DFT results

Task: estimate the DFT (r2SCAN) result for In2AlP2As (space group Cm).
Answer: E_f -0.48 eV/atom

Task: estimate the DFT-PBEsol result for Hg3STe2 (space group Cc).
Answer: K0 47 GPa

Task: estimate the r²SCAN+D3(BJ) result for AlGa3Se4F4 (space group P3m1).
Answer: static dielectric constant 8.3

Q: What does PET-OMat-S (machine-learned potential) give for SrHgSi (space group P63/mmc)?
A: The elastic constant C44 is 24.93 GPa, the isotropic Poisson ratio (VRH) is 0.252, the longitudinal sound velocity vl (polycrystalline) is 3.352 km/s, the shear sound speed (polycrystalline) is 1.931 km/s and the elastic-constant Debye temperature TD is 213.3 K.

Task: estimate the WC result for AgCl (space group P42/mnm).
Answer: calculated VBM–CBM gap 1.09 eV
Measurements on AgCl (Fm-3m) find a band gap of 3.25 eV (0 K, indirect).

Task: estimate the PET-OMat-S (machine-learned potential) result for Sc2ZrAuCu2Al3 (space group Amm2) (remark: without LO-TO splitting).
Answer: highest-frequency Γ mode without LO–TO splitting 320 1/cm

Task: estimate the SevenNet-l3i5 (machine-learned potential) result for Ga4AlP2As3 (space group R3m) (+3% biaxial strain in the (0001) plane, other dimensions held).
Answer: strain energy Es 19.37 meV atom⁻¹ and mean in-plane stress σ∥ (positive = tensile) 4.326 GPa

Task: estimate the hybrid DFT (HSE06) result for La4SnGe3 (space group Cm) (-3% biaxial strain in the (010) plane).
Answer: calculated VBM–CBM gap 0.00 eV

Task: estimate the vdW-DF-cx result for KRbLi2Cd2O4 (space group Cm).
Answer: reciprocal of the direction-averaged inverse hole effective mass 0.953 mₑ

Task: estimate the hybrid DFT (HSE06) result for Ru6ZnSi (space group P4/mmm).
Answer: E_f 0.01 eV/atom

Q: What does DFT (r2SCAN) give for Cu3Au-type TiPt3 (at 8 GPa)?
A: The density of states within about 0.2 eV of the Fermi energy is 0.348 states/eV per atom and the average band velocity magnitude at EF is 2.913 10⁵ m/s.

Task: estimate the hybrid DFT (HSE06) result for CaMnF6 (space group R-3) (+1.5% biaxial strain in the (0001) plane) (remark: doubtful: two programs disagree under PBEsol).
Answer: lattice parameter a 5.637 Å and lattice parameter c 13.97 Å
Experiment gives unstrained CaMnF6 (LiSbF6 type, R-3) a = 5.21, c = 14.13 Å.